Computed values

We ran r²SCAN+rVV10 on an O atom (in HO2; bonded to H and O, and to In of the surface) of reacted H2O2 (split into HO2 (on In) and H (on O)) on bare bixbyite In2O3(111) (coverage 0.56 per nm²) (remark: other products may be lower) and found that its oxygen–hydrogen bond length is 0.97 angstrom, its bond length d(O-O) is 1.47 angstrom, its adsorbate–surface O–In bond length is 2.37 angstrom and its height relative to the topmost heavy atom of the surface before adsorption is 0.7 angstrom.

We ran r²SCAN+rVV10 on a surface O atom (bonded to H and 2 Zr, and to Al of the adsorbate; 0.1 Å above the adsorbate-free surface's top heavy atom) beside the adsorbed product of the step O-H* + AlCl3 → O-AlCl2* + HCl on hydroxylated (001) surface of monoclinic ZrO₂ with 7.5 bridging OH groups per nm² (coverage 0.93 per nm²) (remark: the product may have lower forms) and found that its oxygen–hydrogen bond length is 0.96 angstrom, its distance from O to its nearest bonded Zr neighbour is 2.21 angstrom, its longest O–Zr bond length is 2.34 angstrom and its O–Al(ads) bond length is 1.94 angstrom.